| compound | case | functional | remark | d_TS(Co-C), breaking bond [Å] | magnitude of the imaginary vibrational wavenumber at the saddle point, slab kept rigid [cm-1] | transition-state net Bader charge of the adsorbate [e] | zero-point vibrational energy correction to the forward reaction barrier [eV] |
|---|---|---|---|---|---|---|---|
| reaction CoCp(CO)2* → Co(CO)2* + (Cp)* on Si-terminated CoSi2(111) precovered with 8.1 H per nm² | surface cell area 1.49 nm² | rev-vdW-DF2 | the layer has a lower arrangement that the search missed; DFT didn't follow the whole path | 2.04 | 52 | -0.88 | -0.07 |